DFT results

| Crystal | Symmetry | Case | Functional | Result |
|---|---|---|---|---|
| GeI$_{3}$ | R-3 | +1.5% biaxial strain in the (10-10) plane | r2SCAN+D3(BJ) | calculated smallest direct gap 2.217 eV |
| GeH$_{2}$F$_{2}$ | C2/m | - | HSE06 hybrid DFT | calculated smallest direct gap 4.950 eV |
| CdSn$_{5}$Se$_{6}$ | C2/m | - | r2SCAN meta-GGA | calculated smallest direct gap 0.287 eV |
| ScGaO$_{3}$ | R3m | - | SCAN | calculated smallest direct gap 2.640 eV |
| MoNb$_{2}$O$_{8}$ | Cmm2 | - | B3LYP | calculated smallest direct gap 3.232 eV |
| Ag$_{4}$PbCaGe$_{2}$S$_{8}$ | P222 | - | revTPSS | calculated smallest direct gap 0.604 eV |
| Tl$_{5}$HF$_{4}$ | C2/m | - | DFT (PBEsol) | calculated smallest direct gap 1.470 eV |
| LaSO | Cmce | -3.6% biaxial strain in the (010) plane, other dimensions held | PBE0@PBE | calculated smallest direct gap 4.049 eV |
| Zn$_{2}$SnCdO$_{4}$ | P2/m | - | HSE06 hybrid DFT | calculated smallest direct gap 1.858 eV; median energy of the optical transitions 5.337 eV |
| C$_{20}$H$_{16}$Br$_{2}$ | P-1 | - | r2SCAN+D3(BJ) | calculated smallest direct gap 3.402 eV |
| CsGeS$_{3}$ | P-1 | - | r2SCAN meta-GGA | calculated smallest direct gap 1.988 eV |
| TiAg$_{2}$Te$_{3}$ | Cmc2$_{1}$ | - | r2SCAN meta-GGA | calculated smallest direct gap 0.456 eV |
| Al$_{3}$InSbAs$_{3}$ | P3m1 | - | DFT (PBEsol) | calculated smallest direct gap 0.311 eV |
| Sc2OS2 | P4/nmm | +3.6% biaxial strain in the (001) plane, other dimensions held | HSEsol | calculated smallest direct gap 1.039 eV |
| PbF$_{4}$ | C2/c | - | evGW0@PBEsol | calculated smallest direct gap 3.273 eV |
| Cl | Cmce | at 3 GPa | QSGW | calculated smallest direct gap 6.526 eV |